{"compound": "NaLi2PdF8", "space_group": "P2/m", "method": "r²SCAN", "other spins edge below the valence band top [eV]": 0.00, "other spins edge above the conduction band bottom [eV]": 1.27}